We ran BEEF-vdW on a Zn₂Au₄YMg(112̄0) slab (R3̄m, No. 166) (t_film = 6.7 Å) (remark: doubtful) and found that its density of states within about 0.2 eV of the Fermi level is 0.447 states/eV per atom.
We ran DFT-HSE06 on a neutral Pt interstitial in Pt3CuAl6 (P3m1) (40-atom cell, from the pure elements) (remark: doubtful: it includes the strain energy of another functional's geometry) and found that its formation energy is -1.93 eV.
When a Ga_Au center (14-fold site) in CuAu₃Mg₄ (R3̄m, No. 166) (site fraction 1/12) is calculated with DFT-r2SCAN, the lattice constant a is 4.576 Å, the lattice constant c is 22.50 Å, the mean distance from the doped site to its 14 nearest neighbours is 2.994 Å and the change in volume per atom is 0.244 %.
We ran MS2 on Mg3Zn3S5Se (Cm) (remark: doubtful: it includes the strain energy of another functional's geometry) and found that its formation energy is -1.14 eV/atom.